Simulation summary

| formula | method | hole barrier from Ar into LuNbO₄ [eV] | electron barrier from LuNbO₄ into Ar [eV] |
|---|---|---|---|
| Fm3̄m Ar (111) on C2/c LuNbO₄ (110), lattice match 3 | r²SCAN+rVV10 with HSE06 band edges | -4.76 | 0.453 |